Calculated properties

Sn2Si3C2Ge3 [Cm], Sb substituting for Sn (4-fold site), 1 in 6; LDA; near-Fermi-level density of states (DOS, window half-width ≈ 0.4 eV) 0.214 states/eV per atom